Calculated properties

Formula & Method & Remark & Shortest Mo(adsorbate)–Mo(surface) bond length [Å] & Minimum adsorbate–surface F–Mo distance [Å] & Minimum adsorbate–surface O–Mo distance [Å] & Longest Mo-F bond length in the adsorbate [Å] & d_Mo–O of the adsorbed species [Å] \\
\hline
MoOF$_{3}$/Mo(111) & rev-vdW-DF2 & some starts fell apart, so it may be short-lived & 2.51 & 2.06 & 2.07 & 2.32 & 1.98 \\